Calculations on Tl2ZnCl2F2 [C2/m] with r2SCAN+rVV10 yield a hole density-of-states effective mass of 4.6 m0, a N_v at 300 K of 2.4e+20 per cm³ and a splitting of the top two valence bands of 0.06 eV.
With r2SCAN+rVV10, we obtain for C15H10O6Zn [P2/c] a hole density-of-states effective mass of 5.1 m0, a N_v at 300 K of 2.9e+20 per cm³ and a splitting of the top two valence bands of 0.00 eV.
Calculations on Bi2AlTe2BrCl4 [C2/c] with r2SCAN+rVV10 yield a hole density-of-states effective mass of 1.9 m0, a N_v at 300 K of 6.4e+19 per cm³ and a splitting of the top two valence bands of 0.26 eV.
Calculations on MnTi2S6 [C2/m] with r2SCAN+rVV10 yield a hole density-of-states effective mass of 0.65 m0, a N_v at 300 K of 1.3e+19 per cm³ and an E(VB) − E(VB−1) in the spin channel of the valence-band maximum of 0.00 eV.
With r2SCAN+rVV10, we obtain for KLiPbS2 [C2/m] a hole density-of-states effective mass of 5.4 m0, a N_v at 300 K of 3.2e+20 per cm³ and a splitting of the top two valence bands of 0.11 eV.
With r2SCAN+rVV10, we obtain for BeAsBr [Cmcm] a hole density-of-states effective mass of 0.93 m0, a N_v at 300 K of 2.3e+19 per cm³ and a splitting of the top two valence bands of 1.48 eV.
With r2SCAN+rVV10, we obtain for Tl2HfI4Cl2 [C2/m] a hole density-of-states effective mass of 1.8 m0, a N_v at 300 K of 6.1e+19 per cm³ and a splitting of the top two valence bands of 0.26 eV.
Calculations on NiBrCl [Pmn2_1] with r2SCAN+U+rVV10 yield a hole density-of-states effective mass of 4.3 m0, a N_v at 300 K of 2.2e+20 per cm³ and an E(VB) − E(VB−1) in the spin channel of the valence-band maximum of 0.04 eV.
Calculations on BiNiIn2S6 [P21/m] with r2SCAN+rVV10 yield a hole density-of-states effective mass of 2.9 m0, a N_v at 300 K of 1.2e+20 per cm³ and an E(VB) − E(VB−1) in the spin channel of the valence-band maximum of 0.08 eV.
Calculations on CsMgAsS3 [P21/m] with r2SCAN+rVV10 yield a hole density-of-states effective mass of 3.5 m0, a N_v at 300 K of 1.6e+20 per cm³ and a splitting of the top two valence bands of 0.07 eV.
With r2SCAN+rVV10, we obtain for AsO2 (arsenic dioxide) [Pnma] a hole density-of-states effective mass of 9.2 m0, a N_v at 300 K of 7e+20 per cm³ and a splitting of the top two valence bands of 0.00 eV.
Calculations on Re2Sb4O13 [P-1] with r2SCAN+rVV10 yield a hole density-of-states effective mass of 2.6 m0, a N_v at 300 K of 1e+20 per cm³ and a splitting of the top two valence bands of 0.17 eV.